Simulation summary

compound & space group & theory & result \\
\hline
gallium germanide (Ga4Ge3) & No. 12 & DFT (r2SCAN) & mass density 5.62 g cm⁻³; decomposition energy ΔE_d (compound minus competing phases) 34 meV atom⁻¹; cohesive energy 3.25 eV/atom; DOS at the Fermi level 0.18 per eV per atom \\
iron molybdenum oxide (Fe2MoO6) & No. 13 & r2SCAN+U & heat of formation -1.71 eV/atom \\
HgI2Se2Zn2 & No. 42 & DFT (r2SCAN) & average volume per atom 30.9 Å³/atom \\
rubidium technetium oxide (RbTc4O8) & No. 87 & DFT (r2SCAN) & largest atomic magnetic moment 1.46 μ_B; volume magnetization μ_0M 0.00 T; absolute value of the spin polarization at E_F 0.00 %; energy of the lowest non-ferromagnetic order relative to the ferromagnetic state -138 meV per magnetic atom \\